With TASK, we obtain for V_O defect in the interface region of a-Al2O3 on a-InGaZn4O7 (0.4 Å into the amorphous Al2O3 from interface 2, at a site bonded to 2 Al + 1 In) (remark: one site in one model; a metastable level in HSE06; the same calculation in HSE06 missed its lab check) a defect level (+1/0) above EV of a-InGaZn4O7 of 1.38 eV.

Calculations on O_i point defect near the interface of a-HfO2 on a-InGaZn4O7 (1.2 Å into the amorphous HfO2 from interface 1, bonded to 2 O at charge +2, bonded to 2 Hf + 1 Zn at charge -2) with HISS (remark: one site in one model; a metastable level in HSE06; its depth differs with its charge; the same calculation in HSE06 missed its lab check) yield a defect level (+2/+1) above EV of a-InGaZn4O7 of 2.07 eV.